Simulation summary

With r2SCAN+D3(BJ), we obtain for the neutral iridium self-interstitial (Ir_i) in tetragonal La2VIr4Si3 (space group No. 115) (30-atom cell) an average DOS within approximately ±0.4 eV of the Fermi level of 0.516 states/eV per atom and a maximum site-projected spin moment of 0.967 Bohr magnetons.
Calculations on tetragonal LaIrSbO (space group No. 129) with optB88-vdW yield an average DOS within approximately ±0.4 eV of the Fermi level of 0.387 states/eV per atom.
With GGA-PBEsol, we obtain for a sulfur atom occupying a phosphorus lattice site (S_P) (next to 2 Pd and 2 Si) in orthorhombic PdSi2P3 (space group No. 44) (1 in 15) (remark: doubtful: the average over energy may be far from the value at the Fermi level itself, and can even change the other way) an average DOS within approximately ±0.4 eV of the Fermi level of 0.167 states/eV per atom.
With vdW-DF-cx, we obtain for SnSi7C2 (space group Cm) an average DOS within approximately ±0.4 eV of the Fermi level of 0.074 states/eV per atom.